* amorphous 1:4:1 indium-gallium-zinc oxide, Ga atom (bonded to 4 O; 3.74 Å from the defect) at interstitial H (charge +1; as a hydroxyl; nearest metals In at 2.5 Å, In at 2.7 Å, Ga at 3.0 Å, In at 3.2 Å and In at 3.3 Å): r2SCAN (remark: such values missed their lab check; a learned potential made the glass) ⁷¹Ga quadrupole coupling C_Q (eQV_zz/h) 24.8 MHz, electric field gradient asymmetry parameter 0.45
* low-density non-crystalline InGaZnO<sub>4</sub> (mass density 5.24 g/cm³), Ga atom (bonded to 4 O at 1.83 to 1.93 Å), non-defective cell, melt-quench realization 8: r²SCAN with semicore states (remark: such values missed their lab check; a learned potential made the glass) ⁷¹Ga quadrupole coupling C_Q (eQV_zz/h) -12.3 MHz